DFT results

| Formula | Symmetry | Case | Method | Calculated band gap [eV] |
|---|---|---|---|---|
| Pd3Bi2AlBr2 | I-4m2 | on the lattice of Pd3Bi2AlI2 | DFT-LDA | 0.0 |